V_As defect in the interface region of Al<sub>2</sub>O<sub>3</sub> on In<sub>0.5</sub>Ga<sub>0.5</sub>As(110), depth 3.1 Å into In<sub>0.5</sub>Ga<sub>0.5</sub>As from interface 1 (top In<sub>0.5</sub>Ga<sub>0.5</sub>As(110)/Al<sub>2</sub>O<sub>3</sub> interface), bonded to 2 Ga and 2 In / HSE06 hybrid DFT (remark: one site in one model; shallow levels aren't counted; includes a wider rearrangement of the stack) / charge state with minimum formation energy at the In<sub>0.5</sub>Ga<sub>0.5</sub>As VBM 1 e / q(E<sub>F</sub> = E<sub>CBM</sub>), In<sub>0.5</sub>Ga<sub>0.5</sub>As 0.00 e